First-principles data

crystal	system	functional	nearest-neighbor Ta-Cu distance (shortest) [Å]	q_Bader(Ta solute) [e]	increase in normal expansion over the pure, solute-free grain boundary [Å]
tantalum at a Σ3 (112)[1-10] symmetrical tilt grain boundary in face-centered cubic copper	solute in place of Cu, solute density per area 1.6 nm⁻²	DFT-r2SCAN	2.57	1.20	0.06